Computed values

Within r²SCAN on r²SCAN+rVV10 geometries, the reaction Al-O + HF → Al-F + H-O of one molecule with one Al-O bond in amorphous Al2O3 (mean over 3 typical bonds) (remark: the same calculation in r2SCAN+rVV10 missed its lab check on reaction energies; a learned potential made the glass; the search is unsure in glasses with a metal; many such bonds gave no path; at some sites the attacked bond doesn't fully break) is found to have an energy of reaction from the separated gas molecule and glass, negative when energetically favored of 0.02 eV.